Calculated properties

HSE06 on r2SCAN geometries gives an O atom (bonded to 3 In and 1 Ga; to 2 In and 1 Ga without the defect; 2.46 Å from the defect) at an O vacancy (charge 0; the missing O was bonded to 1 In and 2 Ga; nearest metals Ga at 1.5 Å, In at 1.7 Å, Ga at 2.5 Å, Zn at 3.3 Å and In at 3.4 Å) in low-density amorphous InGaZnO4 (5.53 g/cm³) (remark: such values missed their lab check; a learned potential made the glass) a C_Q (e²qQ/h) of ¹⁷O of -2.30 MHz.